Relaxed structures from a DFT study of these cases:
- bis(ethylcyclopentadienyl)ruthenium adsorbed on a full inhibitor layer of (dimethylamino)dimethyl(3,3,3-trifluoropropyl)silane (bound by SiMe2(C2H4CF3)(NMe2) + H* → SiC5H10F3* + C2H7N; 2.1 per nm²) on amorphous SiO2 with 4.1 OH per nm²
- the reaction O-H* + Ru(EtCp)2 → O-Ru(EtCp)* + EtCpH (Ru(EtCp)2 = bis(ethylcyclopentadienyl)ruthenium) at a full inhibitor layer of (dimethylamino)dimethyl(3,3,3-trifluoropropyl)silane (bound by SiMe2(C2H4CF3)(NMe2) + H* → SiC5H10F3* + C2H7N; 2.1 per nm²) on amorphous SiO2 with 4.1 OH per nm²
- the reaction O-[C5H10F3Si]* + Ru(EtCp)2 → O-Ru(EtCp)* + [C5H10F3Si]EtCp (Ru(EtCp)2 = bis(ethylcyclopentadienyl)ruthenium) at a full inhibitor layer of (dimethylamino)dimethyl(3,3,3-trifluoropropyl)silane (bound by SiMe2(C2H4CF3)(NMe2) + H* → SiC5H10F3* + C2H7N; 2.1 per nm²) on amorphous SiO2 with 4.1 OH per nm²
- bis(ethylcyclopentadienyl)ruthenium adsorbed on a full inhibitor layer of (dimethylamino)dimethyl(3,3,3-trifluoropropyl)silane (bound by SiMe2(C2H4CF3)(NMe2) + H* → SiC5H10F3* + C2H7N; 2.1 per nm²), less one molecule per cell, on amorphous SiO2 with 4.1 OH per nm²
- the reaction O-H* + Ru(EtCp)2 → O-Ru(EtCp)* + EtCpH (Ru(EtCp)2 = bis(ethylcyclopentadienyl)ruthenium) at a full inhibitor layer of (dimethylamino)dimethyl(3,3,3-trifluoropropyl)silane (bound by SiMe2(C2H4CF3)(NMe2) + H* → SiC5H10F3* + C2H7N; 2.1 per nm²), less one molecule per cell, on amorphous SiO2 with 4.1 OH per nm²
- the reaction O-[C5H10F3Si]* + Ru(EtCp)2 → O-Ru(EtCp)* + [C5H10F3Si]EtCp (Ru(EtCp)2 = bis(ethylcyclopentadienyl)ruthenium) at a full inhibitor layer of (dimethylamino)dimethyl(3,3,3-trifluoropropyl)silane (bound by SiMe2(C2H4CF3)(NMe2) + H* → SiC5H10F3* + C2H7N; 2.1 per nm²), less one molecule per cell, on amorphous SiO2 with 4.1 OH per nm²

They can include metastable forms and reference structures, such as a clean host or a free molecule. Learned potentials proposed many of the starting structures, and made any amorphous part.

A slab (C29F9H57O60RuSi32), relaxed in r2SCAN+rVV10 with the first 34 atoms held:
188
Lattice="12.0481 0 0 -0.1842 12.0409 0 0 0 32.5" pbc="T T F"
H 6.495 8.504 6
H 1.397 2.37 6.221
H 5.891 4.253 6.189
H 11.44 11.547 6.236
O 0.269 11.591 6.618
O 0.771 2.226 6.933
O 8.161 3.645 7.092
H 10.633 4.226 7.212
Si 6.606 3.958 7.436
Si 6.571 8.685 7.449
Si 0.771 0.764 7.654
O 7.192 10.182 7.744
H 2.94 4.14 7.884
Si 9.444 3.98 8.027
O 5.941 2.668 8.148
O 7.549 7.546 8.092
O 5.076 8.57 8.086
O 2.237 0.405 8.21
O 6.488 5.182 8.481
O 9.145 0.083 8.704
O 11.695 0.874 8.784
O 9.067 5.368 8.81
O 3.884 10.753 8.875
O 9.703 2.679 8.951
Si 7.654 6.183 8.968
Si 7.948 10.878 9.001
Si 3.326 0.06 9.347
Si 10.2 1.178 9.301
Si 4.285 9.267 9.312
O 8.806 9.659 9.647
O 2.968 8.441 9.835
O 6.863 11.426 10.101
O 5.329 9.28 10.562
O 2.308 11.819 10.685
Si 3.021 4.297 9.336
O 3.017 5.893 9.473
O 4.477 1.162 9.662
Si 5.372 2.512 9.668
O 4.391 3.744 9.993
O 1.811 3.605 10.167
O 7.325 6.453 10.525
Si 2.852 7.025 10.583
O 6.57 2.626 10.778
O 10.347 1.072 10.903
Si 9.198 9.478 11.213
O 1.413 6.795 11.299
O 10.68 10.023 11.451
O 11.747 3.233 11.572
O 4.14 7.039 11.581
Si 1.316 3.31 11.684
O 9.026 7.966 11.735
Si 7.093 11.484 11.707
O 9.085 3.138 11.882
Si 4.979 8.402 11.92
O 7.979 0.846 12.024
Si 10.502 2.289 11.959
Si 7.611 2.409 12.003
Si 7.681 7.087 11.963
Si 2.016 0.292 12.139
O 8.153 10.338 12.104
O 1.99 1.927 12.222
O 0.319 11.838 12.343
O 6.421 7.969 12.509
O 1.673 4.581 12.662
O 5.851 11.362 12.732
Si 1.148 6.128 12.761
Si 11.43 10.605 12.758
O 4.015 9.248 12.889
O 7.977 5.966 13.067
O 2.762 11.594 13.231
O 11.677 6.167 13.344
O 0.282 9.364 13.266
O 10.796 1.763 13.45
H 5.163 5.606 13.423
O 7.066 2.758 13.483
H 9.322 3.873 13.631
O 1.919 7.172 13.758
O 10.333 11.198 13.814
Si 3.378 10.285 13.963
H 5.001 4.087 14.303
Si 1.134 8.496 14.339
H 7.912 10.264 14.29
C 4.847 5.163 14.368
Si 5.943 11.329 14.393
Si 10.279 0.638 14.501
O 9.305 4.243 14.524
H 3.773 5.345 14.462
Si 8.556 5.685 14.557
O 8.734 1.015 14.774
Si 7.367 1.898 14.865
F 3.64 2.191 14.868
Si 11.279 6.529 14.912
O 2.277 9.502 14.868
O 7.145 10.36 14.864
O 6.214 0.78 14.975
O 9.68 6.794 14.967
O 4.548 10.751 14.952
H 5.854 8.236 15.06
H 1.573 3.678 15.153
F 1.848 1.084 15.372
O 0.023 7.902 15.362
O 7.386 5.637 15.659
C 2.695 2.043 15.819
Si 5.731 5.901 15.821
O 11.09 0.649 15.881
O 11.765 5.345 15.856
C 5.441 7.723 15.929
H 4.368 7.932 15.968
C 1.977 3.33 16.106
H 7.538 3.753 16.086
H 10.078 9.656 16.132
O 7.266 2.829 16.164
H 2.736 4.049 16.424
H 1.035 10.67 16.519
H 0.195 2.372 16.814
H 5.895 8.179 16.81
H 8.75 10.597 16.837
F 3.307 1.539 16.909
C 9.785 10.277 16.982
C 0.872 3.162 17.147
H 5.031 3.987 17.227
Si 10.949 11.705 17.229
H 9.69 3.619 17.366
Si 11.904 4.714 17.382
C 5.184 5.057 17.397
C 0.639 11.055 17.461
H 5.017 12.024 17.525
H 4.2 5.49 17.623
H 7.832 0.549 17.682
F 2.587 8.809 17.717
H 1.299 11.877 17.754
H 9.796 9.64 17.871
C 10.192 4.348 18.007
H 9.589 5.262 18.02
H 1.664 6.294 17.996
H 1.299 2.846 18.104
H 7.57 8.854 18.136
H 0.072 9.095 18.222
C 5.732 0.303 18.408
C 7.125 0.596 18.496
H 9.859 1.382 18.456
H 6.965 4.584 18.547
C 0.732 5.951 18.451
C 0.673 9.956 18.524
C 6.101 5.251 18.604
H 0.108 6.832 18.619
C 10.664 0.689 18.706
H 6.472 6.276 18.693
C 2.058 9.436 18.794
H 4.996 8.622 18.941
H 10.203 3.951 19.025
H 11.507 1.275 19.077
C 7.193 9.034 19.132
F 2.913 10.416 19.131
H 0.979 5.537 19.432
H 10.3 0.053 19.517
H 0.285 10.309 19.484
C 5.834 8.909 19.556
C 5.162 0.51 19.699
C 7.407 0.987 19.842
F 2.07 8.542 19.806
Ru 6.479 10.975 19.826
F 4.857 3.713 19.917
C 5.393 4.951 19.897
H 4.125 0.368 19.958
F 4.376 5.813 20.125
H 8.366 1.286 20.236
C 7.968 9.442 20.262
H 9.035 9.609 20.269
C 6.192 0.934 20.596
C 5.777 9.24 20.943
F 6.225 5.037 20.956
C 7.095 9.576 21.391
H 4.886 9.235 21.554
C 6.031 1.337 22.027
H 5.986 2.432 22.076
H 3.881 1.129 22.232
H 8.685 11.645 22.281
H 9.632 10.179 22.544
H 6.929 1.046 22.58
H 4.602 11.705 22.614
C 4.795 0.753 22.697
C 7.489 9.917 22.794
C 8.765 10.744 22.892
H 6.661 10.451 23.269
H 7.615 8.986 23.362
H 4.76 1.021 23.753
H 8.96 11.041 23.923

A slab (C29F9H57O60RuSi32), relaxed in r2SCAN+rVV10 with the first 34 atoms held:
188
Lattice="12.0481 0 0 -0.1842 12.0409 0 0 0 32.5" pbc="T T F"
H 6.495 8.504 6
H 1.397 2.37 6.221
H 5.891 4.253 6.189
H 11.44 11.547 6.236
O 0.269 11.591 6.618
O 0.771 2.226 6.933
O 8.161 3.645 7.092
H 10.633 4.226 7.212
Si 6.606 3.958 7.436
Si 6.571 8.685 7.449
Si 0.771 0.764 7.654
O 7.192 10.182 7.744
H 2.94 4.14 7.884
Si 9.444 3.98 8.027
O 5.941 2.668 8.148
O 7.549 7.546 8.092
O 5.076 8.57 8.086
O 2.237 0.405 8.21
O 6.488 5.182 8.481
O 9.145 0.083 8.704
O 11.695 0.874 8.784
O 9.067 5.368 8.81
O 3.884 10.753 8.875
O 9.703 2.679 8.951
Si 7.654 6.183 8.968
Si 7.948 10.878 9.001
Si 3.326 0.06 9.347
Si 10.2 1.178 9.301
Si 4.285 9.267 9.312
O 8.806 9.659 9.647
O 2.968 8.441 9.835
O 6.863 11.426 10.101
O 5.329 9.28 10.562
O 2.308 11.819 10.685
Si 3.014 4.294 9.333
O 3.014 5.891 9.465
O 4.472 1.163 9.658
Si 5.365 2.512 9.666
O 4.382 3.743 9.991
O 1.8 3.605 10.162
O 7.317 6.454 10.521
Si 2.857 7.023 10.573
O 6.542 2.619 10.786
O 10.356 1.09 10.905
Si 9.186 9.473 11.216
O 1.415 6.8 11.286
O 10.672 10.008 11.466
O 11.728 3.267 11.572
O 4.141 7.035 11.576
Si 1.295 3.31 11.675
O 9.015 7.962 11.745
Si 7.092 11.496 11.708
O 9.052 3.157 11.781
Si 10.46 2.34 11.944
Si 4.986 8.395 11.919
O 7.968 0.858 12.04
Si 7.61 2.431 11.995
Si 7.682 7.063 11.964
Si 2.007 0.288 12.136
O 8.146 10.342 12.104
O 1.962 1.923 12.219
O 0.319 11.816 12.35
O 6.421 7.944 12.516
O 1.673 4.58 12.654
Si 1.155 6.129 12.74
O 5.844 11.361 12.727
Si 11.414 10.601 12.771
O 4.023 9.239 12.895
O 7.987 5.914 13.041
O 2.758 11.587 13.227
O 11.679 6.178 13.315
O 0.242 9.352 13.313
O 10.77 1.795 13.432
H 5.157 5.595 13.379
O 7.072 2.783 13.48
O 1.92 7.167 13.749
O 10.324 11.214 13.82
Si 3.382 10.283 13.959
H 4.972 4.084 14.267
C 4.828 5.163 14.324
Si 1.138 8.485 14.345
H 7.906 10.279 14.289
H 3.756 5.357 14.406
Si 5.939 11.343 14.386
Si 10.272 0.666 14.481
Si 8.562 5.639 14.527
O 9.301 4.188 14.552
O 8.731 1.016 14.79
F 3.654 2.168 14.786
Si 7.371 1.915 14.85
Si 11.268 6.532 14.87
O 9.671 6.783 14.914
O 2.28 9.493 14.866
O 7.138 10.371 14.864
O 6.214 0.795 14.961
H 10.16 4.144 14.991
O 4.544 10.763 14.951
H 1.603 3.672 15.079
H 5.866 8.249 15.057
F 1.866 1.086 15.353
O 0.052 7.848 15.387
O 7.366 5.614 15.605
C 2.73 2.046 15.757
O 11.646 5.254 15.776
Si 5.717 5.897 15.774
O 11.108 0.709 15.852
C 5.436 7.718 15.906
H 4.363 7.932 15.931
C 2.026 3.344 16.032
H 7.499 3.77 16.073
H 10.115 9.695 16.149
O 7.269 2.835 16.162
H 2.795 4.066 16.316
H 1.06 10.73 16.519
F 3.36 1.565 16.848
H 0.258 2.409 16.809
H 5.876 8.151 16.805
H 8.776 10.665 16.784
C 9.803 10.344 16.972
C 0.947 3.204 17.103
H 5.047 3.98 17.202
Si 10.966 11.774 17.205
Si -0.045 4.766 17.337
C 5.173 5.056 17.356
H 5.229 0.063 17.547
C 0.656 11.127 17.453
H 9.774 3.722 17.627
H 4.178 5.47 17.57
H 1.797 6.407 17.576
H 7.859 0.611 17.694
H 1.315 11.952 17.741
F 2.649 8.967 17.756
H 9.782 9.737 17.881
H 1.397 2.907 18.057
H 7.558 8.939 18.086
C 10.374 4.454 18.176
H 9.795 5.38 18.243
C 0.938 6.093 18.174
H 0.093 9.172 18.224
C 5.764 0.374 18.43
H 9.866 1.445 18.438
H 0.326 6.98 18.351
C 7.159 0.659 18.512
H 6.955 4.643 18.529
C 0.68 10.042 18.529
C 6.076 5.291 18.567
H 6.423 6.326 18.641
C 10.683 0.764 18.681
C 2.065 9.541 18.833
H 4.999 8.703 18.928
H 11.524 1.36 19.042
H 1.317 5.758 19.143
C 7.2 9.096 19.093
H 10.505 4.074 19.192
F 2.883 10.528 19.238
H 10.336 0.127 19.499
C 5.848 8.973 19.536
H 0.269 10.398 19.479
C 5.202 0.574 19.727
F 2.059 8.612 19.814
Ru 6.511 11.028 19.829
C 7.451 1.035 19.86
F 4.858 3.748 19.9
C 5.365 4.998 19.86
H 4.167 0.438 19.99
F 4.326 5.84 20.064
C 7.996 9.481 20.216
H 9.064 9.643 20.211
H 8.414 1.324 20.252
C 6.241 0.983 20.621
F 6.185 5.125 20.923
C 5.815 9.281 20.929
C 7.142 9.601 21.362
H 4.934 9.271 21.554
C 6.09 1.377 22.056
H 6.022 2.47 22.11
H 3.946 1.123 22.288
H 8.725 11.67 22.271
H 9.696 10.21 22.47
H 7.001 1.101 22.596
C 4.874 0.765 22.739
H 4.703 11.717 22.651
C 7.562 9.914 22.763
C 8.83 10.753 22.855
H 7.711 8.972 23.306
H 6.739 10.427 23.269
H 4.848 1.028 23.797
H 9.047 11.023 23.89

A slab (C29F9H57O60RuSi32), relaxed in r2SCAN+rVV10 with the first 34 atoms held:
188
Lattice="12.0481 0 0 -0.1842 12.0409 0 0 0 32.5" pbc="T T F"
H 6.495 8.504 6
H 1.397 2.37 6.221
H 5.891 4.253 6.189
H 11.44 11.547 6.236
O 0.269 11.591 6.618
O 0.771 2.226 6.933
O 8.161 3.645 7.092
H 10.633 4.226 7.212
Si 6.606 3.958 7.436
Si 6.571 8.685 7.449
Si 0.771 0.764 7.654
O 7.192 10.182 7.744
H 2.94 4.14 7.884
Si 9.444 3.98 8.027
O 5.941 2.668 8.148
O 7.549 7.546 8.092
O 5.076 8.57 8.086
O 2.237 0.405 8.21
O 6.488 5.182 8.481
O 9.145 0.083 8.704
O 11.695 0.874 8.784
O 9.067 5.368 8.81
O 3.884 10.753 8.875
O 9.703 2.679 8.951
Si 7.654 6.183 8.968
Si 7.948 10.878 9.001
Si 3.326 0.06 9.347
Si 10.2 1.178 9.301
Si 4.285 9.267 9.312
O 8.806 9.659 9.647
O 2.968 8.441 9.835
O 6.863 11.426 10.101
O 5.329 9.28 10.562
O 2.308 11.819 10.685
Si 3.016 4.3 9.33
O 3.026 5.896 9.463
O 4.471 1.161 9.658
Si 5.363 2.513 9.664
O 4.378 3.741 9.989
O 1.796 3.618 10.154
O 7.313 6.456 10.522
Si 2.857 7.023 10.575
O 6.535 2.619 10.786
O 10.353 1.1 10.903
Si 9.18 9.474 11.219
O 1.409 6.798 11.278
O 10.664 10.01 11.477
O 11.725 3.289 11.552
O 4.13 7.037 11.592
Si 1.291 3.323 11.666
O 9.001 7.965 11.75
Si 7.093 11.504 11.707
O 9.039 3.174 11.757
Si 10.451 2.366 11.924
Si 4.974 8.401 11.92
O 7.966 0.866 12.039
Si 7.605 2.439 11.994
Si 7.664 7.068 11.969
Si 1.998 0.3 12.128
O 8.146 10.35 12.108
O 1.96 1.935 12.208
O 0.306 11.836 12.325
O 6.409 7.957 12.522
O 1.684 4.585 12.651
Si 1.163 6.132 12.739
O 5.844 11.358 12.724
Si 11.413 10.621 12.769
O 3.995 9.262 12.872
O 7.969 5.926 13.053
O 11.696 6.17 13.331
O 0.265 9.38 13.3
O 2.724 11.608 13.252
O 10.755 1.826 13.409
O 7.076 2.786 13.481
O 1.93 7.181 13.737
O 10.346 11.244 13.834
Si 3.367 10.295 13.953
H 7.858 10.213 14.242
Si 1.147 8.499 14.33
Si 5.937 11.336 14.383
Si 10.284 0.706 14.473
O 9.328 4.228 14.5
Si 8.581 5.671 14.525
O 8.736 1.017 14.795
Si 7.371 1.912 14.847
F 4.332 3.163 14.826
O 6.214 0.789 14.95
Si 11.277 6.548 14.878
O 9.685 6.825 14.894
O 2.281 9.503 14.883
O 7.124 10.339 14.854
O 4.541 10.751 14.942
H 1.987 4.122 15.05
H 10.07 4.111 15.104
H 5.393 8.022 15.111
H 4.495 6.504 15.25
F 2.836 1.652 15.277
O 0.062 7.871 15.372
O 7.415 5.657 15.635
C 3.423 2.773 15.746
O 11.168 0.827 15.81
O 11.643 5.309 15.841
C 5.046 7.261 15.814
H 7.302 3.802 15.99
C 2.429 3.867 16.015
O 7.304 2.847 16.15
H 10.54 9.685 16.173
H 3.01 4.733 16.346
H 1.287 11.517 16.296
H 4.354 7.753 16.504
H 9.094 10.637 16.499
H 7.824 8.604 16.641
H 0.775 2.635 16.654
Si 6.502 6.549 16.721
F 4.105 2.422 16.856
C 10.081 10.372 16.887
C 1.355 3.485 17.031
Si 11.103 11.9 17.169
Si 0.206 4.923 17.347
H 5.551 10.356 17.27
C 0.894 11.523 17.318
H 5.317 4.557 17.405
H 1.924 6.73 17.373
C 7.563 7.891 17.425
H 0.912 9.352 17.476
H 1.566 0.334 17.805
H 9.929 9.828 17.82
H 8.486 7.507 17.862
H 1.816 3.17 17.974
H 10.183 3.718 17.959
C 5.93 5.271 17.965
C 1.139 6.371 18.042
H 2.422 10.11 17.964
C 1.334 10.22 17.986
C 5.682 11.168 17.968
H 7.969 4.462 18.151
H 0.463 7.205 18.24
H 7.028 8.443 18.205
H 3.611 11.98 18.193
H 9.654 1.222 18.417
C 10.798 4.5 18.411
H 7.88 11.133 18.38
C 4.652 12.019 18.47
C 10.666 0.853 18.607
H 10.174 5.388 18.551
C 6.916 11.584 18.552
C 7.024 4.477 18.697
H 5.249 5.736 18.686
H 11.311 1.714 18.793
H 6.739 3.431 18.82
H 1.604 6.101 18.993
C 6.826 0.647 19.416
C 5.419 0.924 19.372
H 4.682 2.912 19.389
H 11.09 4.155 19.405
C 0.93 10.107 19.429
H 10.643 0.255 19.52
F 11.639 9.95 19.579
H 2.67 1.452 19.685
H 7.549 1.186 20.014
F 7.891 6.239 20.034
F 1.505 9.043 20.026
C 4.723 2.051 20.068
C 7.342 4.998 20.066
Ru 5.567 10.939 20.136
F 1.266 11.196 20.149
H 4.146 8.371 20.219
C 3.307 1.731 20.527
H 6.813 8.328 20.613
H 8.831 10.768 20.608
F 8.231 4.202 20.698
C 4.709 9.053 20.837
H 5.329 2.367 20.922
F 6.256 5.082 20.861
H 2.854 2.594 21.018
C 6.122 9.033 21.046
H 3.305 0.893 21.224
H 9.007 9.115 21.194
C 8.964 10.161 21.505
C 4.167 10.127 21.605
H 3.126 10.401 21.665
C 6.466 10.098 21.94
H 9.927 10.409 21.952
C 5.247 10.768 22.282
C 7.824 10.409 22.485
H 7.837 11.451 22.814
H 5.169 11.617 22.945
H 7.985 9.804 23.386

A slab (C15F9H39O60Si32), relaxed in r2SCAN+rVV10 with the first 34 atoms held:
155
Lattice="12.0481 0 0 -0.1842 12.0409 0 0 0 27.5" pbc="T T F"
H 6.495 8.504 6
H 1.397 2.37 6.221
H 5.891 4.253 6.189
H 11.44 11.547 6.235
O 0.269 11.591 6.618
O 0.771 2.226 6.933
O 8.161 3.645 7.092
H 10.633 4.226 7.212
Si 6.606 3.958 7.436
Si 6.571 8.685 7.449
Si 0.771 0.764 7.654
O 7.192 10.182 7.743
H 2.94 4.14 7.884
Si 9.444 3.98 8.027
O 5.941 2.668 8.148
O 7.549 7.546 8.092
O 5.076 8.57 8.086
O 2.237 0.405 8.21
O 6.488 5.182 8.481
O 9.145 0.083 8.704
O 11.695 0.874 8.784
O 9.067 5.368 8.81
O 3.884 10.753 8.875
O 9.703 2.679 8.951
Si 7.654 6.183 8.968
Si 7.948 10.878 9
Si 3.326 0.06 9.347
Si 10.2 1.178 9.301
Si 4.285 9.267 9.312
O 8.806 9.659 9.647
O 2.968 8.441 9.835
O 6.863 11.426 10.101
O 5.329 9.28 10.562
O 2.308 11.819 10.685
Si 3.015 4.3 9.33
O 3.028 5.896 9.459
O 4.471 1.162 9.658
Si 5.362 2.513 9.664
O 4.378 3.741 9.989
O 1.796 3.621 10.158
O 7.313 6.46 10.52
Si 2.86 7.022 10.572
O 6.535 2.62 10.785
O 10.353 1.098 10.903
Si 9.181 9.476 11.22
O 1.413 6.793 11.275
O 10.662 10.02 11.48
O 11.726 3.281 11.56
O 4.133 7.035 11.589
Si 1.292 3.321 11.67
Si 7.092 11.501 11.707
O 9.041 3.17 11.758
O 9.004 7.966 11.751
Si 10.451 2.36 11.929
Si 4.977 8.398 11.918
O 7.965 0.865 12.035
Si 7.605 2.438 11.991
Si 7.667 7.067 11.967
Si 2.004 0.301 12.131
O 8.147 10.35 12.109
O 1.968 1.935 12.207
O 0.311 11.842 12.334
O 6.411 7.955 12.52
O 1.679 4.583 12.657
Si 1.16 6.131 12.734
O 5.846 11.359 12.729
Si 11.418 10.623 12.772
O 4 9.262 12.868
O 7.965 5.918 13.045
O 11.688 6.18 13.314
O 0.276 9.381 13.284
O 2.734 11.611 13.254
O 10.751 1.815 13.412
O 7.073 2.782 13.479
O 1.928 7.176 13.734
O 10.358 11.235 13.854
Si 3.376 10.292 13.951
Si 1.148 8.498 14.32
H 7.907 10.278 14.301
Si 5.942 11.334 14.387
Si 10.283 0.701 14.483
O 9.348 4.218 14.476
Si 8.585 5.652 14.512
O 8.728 0.999 14.786
Si 7.373 1.908 14.843
Si 11.269 6.558 14.86
O 9.674 6.82 14.882
O 2.287 9.496 14.872
O 7.131 10.347 14.868
O 4.55 10.74 14.947
O 6.21 0.788 14.959
F 4.397 3.262 15.006
H 5.416 7.981 15.015
H 10.103 4.113 15.067
H 4.531 6.449 15.105
F 2.835 1.77 15.224
H 2.046 4.247 15.158
O 0.051 7.882 15.356
O 7.423 5.606 15.627
C 5.046 7.211 15.695
O 11.145 0.842 15.829
C 3.417 2.824 15.828
O 11.643 5.318 15.817
H 7.321 3.796 15.994
O 7.327 2.839 16.15
C 2.438 3.926 16.125
H 1.27 11.539 16.078
H 10.527 9.731 16.248
H 4.315 7.689 16.354
H 3.023 4.755 16.534
H 0.75 2.679 16.637
H 7.789 8.563 16.577
Si 6.466 6.511 16.667
H 9.141 10.655 16.83
F 4.016 2.353 16.942
C 10.183 10.397 17.042
C 1.31 3.515 17.071
C 1.016 11.589 17.142
Si 11.215 11.938 17.188
H 5.279 4.518 17.266
Si 0.132 4.94 17.353
H 1.828 6.758 17.45
C 7.521 7.861 17.369
H 1.072 9.426 17.425
H 1.742 0.422 17.517
H 2.636 10.216 17.589
H 10.092 3.706 17.841
H 8.438 7.479 17.819
C 1.57 10.325 17.8
C 5.81 5.247 17.886
H 1.72 3.168 18.025
H 10.194 9.835 17.979
C 1.013 6.403 18.086
H 6.983 8.419 18.139
H 0.325 7.239 18.237
H 7.771 4.328 18.264
C 10.668 4.496 18.332
H 10.026 5.376 18.431
H 5.043 5.707 18.518
H 9.855 1.248 18.552
C 10.886 0.905 18.659
H 11.522 1.782 18.785
C 6.805 4.464 18.755
H 6.429 3.462 18.97
H 1.436 6.15 19.062
H 10.902 4.154 19.342
C 1.421 10.298 19.294
H 10.951 0.316 19.576
F 0.12 10.23 19.673
F 2.034 9.226 19.834
F 1.936 11.391 19.887
F 7.597 6.347 19.969
C 7.081 5.102 20.085
F 7.968 4.379 20.798
F 5.967 5.218 20.837

A slab (C15F9H39O60Si32), relaxed in r2SCAN+rVV10 with the first 34 atoms held:
155
Lattice="12.0481 0 0 -0.1842 12.0409 0 0 0 27.5" pbc="T T F"
H 6.495 8.504 6
H 1.397 2.37 6.221
H 5.891 4.253 6.189
H 11.44 11.547 6.235
O 0.269 11.591 6.618
O 0.771 2.226 6.933
O 8.161 3.645 7.092
H 10.633 4.226 7.212
Si 6.606 3.958 7.436
Si 6.571 8.685 7.449
Si 0.771 0.764 7.654
O 7.192 10.182 7.743
H 2.94 4.14 7.884
Si 9.444 3.98 8.027
O 5.941 2.668 8.148
O 7.549 7.546 8.092
O 5.076 8.57 8.086
O 2.237 0.405 8.21
O 6.488 5.182 8.481
O 9.145 0.083 8.704
O 11.695 0.874 8.784
O 9.067 5.368 8.81
O 3.884 10.753 8.875
O 9.703 2.679 8.951
Si 7.654 6.183 8.968
Si 7.948 10.878 9
Si 3.326 0.06 9.347
Si 10.2 1.178 9.301
Si 4.285 9.267 9.312
O 8.806 9.659 9.647
O 2.968 8.441 9.835
O 6.863 11.426 10.101
O 5.329 9.28 10.562
O 2.308 11.819 10.685
Si 3.012 4.295 9.332
O 3.015 5.891 9.462
O 4.473 1.163 9.658
Si 5.365 2.514 9.666
O 4.378 3.742 9.99
O 1.797 3.61 10.161
O 7.317 6.455 10.522
Si 2.859 7.022 10.571
O 6.539 2.628 10.79
O 10.353 1.091 10.905
Si 9.184 9.474 11.217
O 1.418 6.801 11.285
O 10.67 10.01 11.463
O 11.727 3.267 11.572
O 4.143 7.033 11.573
Si 1.293 3.312 11.674
Si 7.089 11.498 11.706
O 9.05 3.158 11.788
O 9.01 7.964 11.75
Si 10.459 2.34 11.945
Si 4.983 8.396 11.92
O 7.961 0.862 12.033
Si 7.606 2.435 11.999
Si 7.678 7.062 11.967
Si 2.007 0.29 12.135
O 8.146 10.347 12.105
O 1.964 1.926 12.216
O 0.317 11.823 12.339
O 6.417 7.944 12.521
O 1.671 4.581 12.656
Si 1.155 6.13 12.738
O 5.839 11.359 12.721
Si 11.422 10.601 12.763
O 4.012 9.234 12.895
O 7.981 5.911 13.043
O 2.753 11.586 13.228
O 11.676 6.182 13.303
O 0.264 9.354 13.285
O 10.773 1.79 13.43
O 7.069 2.78 13.489
H 5.128 5.716 13.48
O 1.917 7.165 13.754
O 10.344 11.205 13.828
Si 3.375 10.281 13.96
H 7.877 10.243 14.239
H 4.92 4.18 14.317
Si 1.138 8.491 14.338
C 4.802 5.26 14.415
Si 5.934 11.335 14.381
Si 10.273 0.659 14.475
H 3.737 5.479 14.521
Si 8.564 5.639 14.528
O 9.303 4.188 14.563
O 8.723 0.988 14.755
Si 7.375 1.893 14.846
F 3.69 2.151 14.754
O 7.136 10.36 14.844
Si 11.268 6.542 14.857
O 9.671 6.784 14.905
O 2.273 9.497 14.875
O 4.543 10.752 14.947
O 6.21 0.784 14.962
H 10.163 4.145 15.001
H 1.687 3.69 15.064
H 5.889 8.299 15.259
F 1.893 1.099 15.355
O 0.036 7.868 15.368
O 7.381 5.62 15.617
C 2.782 2.044 15.743
O 11.663 5.274 15.772
O 11.084 0.727 15.858
Si 5.748 5.916 15.865
C 2.105 3.357 16.017
H 7.562 3.72 16.089
C 5.503 7.732 16.107
O 7.303 2.794 16.176
H 4.44 7.97 16.212
H 2.892 4.062 16.293
H 10.236 9.652 16.286
H 8.803 10.611 16.669
H 1.026 10.944 16.672
F 3.422 1.557 16.822
H 0.301 2.492 16.804
H 6.01 8.112 16.997
C 9.807 10.349 17.01
C 1.026 3.259 17.093
H 5.224 3.906 17.193
Si 0.117 4.871 17.317
H 2.059 6.412 17.255
Si 10.875 11.853 17.252
C 5.292 4.974 17.42
C 0.592 11.335 17.597
H 4.291 5.307 17.721
F 2.679 9.287 17.84
H 1.376 0.169 17.862
H 9.959 3.93 17.908
H 1.467 2.946 18.046
C 1.242 6.204 17.952
H 9.693 9.814 17.958
H 0.704 7.141 18.1
C 10.623 4.686 18.337
H 7.262 4.837 18.337
H 9.388 1.257 18.35
H 10.076 5.633 18.374
H 0.137 9.38 18.438
C 10.38 0.879 18.615
C 6.256 5.183 18.584
C 0.703 10.279 18.695
H 11.024 1.737 18.819
H 1.686 5.922 18.91
H 6.33 6.236 18.869
C 2.12 9.835 18.941
F 2.916 10.85 19.32
H 10.838 4.39 19.366
H 10.276 0.315 19.545
F 5.782 3.102 19.612
H 0.321 10.642 19.653
C 5.837 4.43 19.818
F 2.181 8.899 19.914
F 4.613 4.811 20.251
F 6.694 4.637 20.84
